otherwise H-covered Si(001)-2×1, with one Ge atom just under the site, reaction SiHCl3(g) → SiHCl2* + Cl* (dissociative adsorption) at the two atoms of one dimer (bare Si and bare Si), 2.36 nm² cell
functional: transition-state theory on HSE06-D3(BJ)//r2SCAN+rVV10
remark: r2SCAN+rVV10 missed its lab check on barriers
log10 k_ads→TS (k in s⁻¹) at 800 °C: 11.2
log10 k_ads→TS (k in s⁻¹) at 1000 °C: 11.3

α-quartz SiO2(10-10) with 7.6 vicinal silanols per nm², etch step (*O)3SiF + HF(g) + H2O(g) → (*O)2SiF2 + *OH + H2O(g) (HF breaking the Si-O back bond, with H2O as the proton's relay), 1.31 nm² supercell
functional: transition-state theory on HSE06-D3(BJ)//r2SCAN+rVV10
remark: r2SCAN+rVV10 missed its lab check on barriers; a higher saddle may lie on the way; a lower path may exist; the reference surface relaxed to a lower form
log10 k_ads→TS (s⁻¹) at 25 °C, adsorbed state as reactant: -19.9
log10 k_ads→TS (s⁻¹) at 250 °C, adsorbed state as reactant: -6.5
log10 k_ads→TS (s⁻¹) at 600 °C, adsorbed state as reactant: 0.5

stepped Si(001)-2x1:H surface, SB steps, rebonded edge structure, reaction Si2H6(g) + H* → Si2H5* + H2(g) (exchange with a surface group; the molecule's Si atom gives one of its own H atoms to the leaving group, and takes the surface's) at a surface Si atom that is rebonded to a step, 4.73 nm² supercell
functional: transition-state theory on HSE06-D3(BJ)//r2SCAN+rVV10
remark: not checked against measurements
log10 k_ads→TS (k in s⁻¹) at 800 °C: 3.8
log10 k_ads→TS (k in s⁻¹) at 1000 °C: 5.4